Simulation summary

PrPd2Ga3 [P6/mmm, #191]; r2SCAN, with independent particles; film k at 365 nm 2.31; n_film(365 nm) 2.28
Ag2BeSiS4 [I-4, #82]; r2SCAN+rVV10; volume per atom 18.9 Å³ per atom
In2Ga3As3S3 [P31m, #157], temperature: 900, bands: hse06, carriers: electrons, doping: 19; AMSET without the carriers' screening of phonons (r2SCAN's bands fitted to HSE06's, with spin-orbit coupling); μn at 900 K from AMSET 70 cm² V⁻¹ s⁻¹; second-best-axis μn at 900 K computed with AMSET 56 cm² V⁻¹ s⁻¹; polar optical phonon (POP) fraction of intrinsic electron scattering at 900 K 97 %; Fröhlich scattering rate for electrons in the pristine material at 900 K 89.8 per ps; μe (n = 10¹⁹ cm⁻³, 900 K, AMSET) 55 cm² V⁻¹ s⁻¹; electrical conductivity at an electron concentration of 10¹⁹ cm⁻³ and 900 K (AMSET) 89 S/cm
CaGeTe2 [R-3m, #166]; optB86b-vdW; magnetic moment per atom 0.00 μB/atom